DFT results

Formula	System	Method	Remark	Result
P2* -> 2 P* on Al-terminated RuAl(100)	-	rev-vdW-DF2	this method missed its lab check	activation barrier from the adsorbed reactant 0.08 eV
bare (-111) surface of monoclinic HfO2	reaction Hf* + WF6(g) → [1 W in Hf's place, with 2 F adsorbed]* + HfF4(g) at a top Hf atom (originally bonded to 6 O), 1.31 nm² supercell	r2SCAN+rVV10	not checked against measurements	reaction energy of the conversion -1.45 eV